When an added C atom (bonded to 2 O at 1.27 to 1.30 Å and 1 N at 1.32 Å; 1.3 Å outside the electrode's outer plane) at interstitial C (1.3 Å outside the electrode's outer plane) in a stack of TiN(001)/monoclinic ZrO2(010)/TiN(001) capacitor with excess oxygen (5.5 atoms/nm²) is calculated with PBEsol ΔSCF on r2SCAN geometries (remark: atoms' shifts narrowly missed their lab check; one small model of the interface; the oxide's binding energies are probably too high), the Fermi-level-referenced C 1s binding energy (calibrated with one measured line) is 288.09 eV.

When a C atom (in C3H9O2Si; bonded to 3 H and O; one of 2 alike) of the adsorbed product of the step O-H* + SiMe(OMe)3 → O-SiMe(OMe)2* + MeOH on silanol-terminated SiO2 (α-cristobalite, (101) face) with 4.9 single ≡Si–OH sites per nm² (coverage 0.61 per nm²) is calculated with PBEsol ΔSCF on r2SCAN+rVV10 geometries (remark: its lab check passed, but had no case like this; the product may have lower forms), the C 1s BE (vs. E_vac of the adsorbate-free surface, one-point calibration to experiment) is 292.32 eV.

We ran PBEsol ΔSCF on r2SCAN+rVV10 geometries on a C atom (bonded to H, 2 C and Ru; one of 7 alike) of intact adsorbed Ru(EtCp)2 on surface-hydroxylated m-ZrO2(-111) (4.5 OH_br/nm²) (coverage 0.75 per nm²) (remark: its lab check passed, but had no case like this) and found that its C 1s BE (vs. E_vac of the adsorbate-free surface, one-point calibration to experiment) is 289.42 eV.

We ran r2SCAN ΔSCF on r2SCAN+rVV10 geometries on a C atom (bonded to 3 H and C) of intact adsorbed acetic acid on fluorinated m-HfO2(001) with 7.6 bridging F/nm² (coverage 0.95 per nm²) (remark: its lab check passed, but had no case like this; one of several forms of this termination; the surface is metastable, as it has a lower form) and found that its C 1s BE (vs. E_vac of the adsorbate-free surface, one-point calibration to experiment) is 291.54 eV.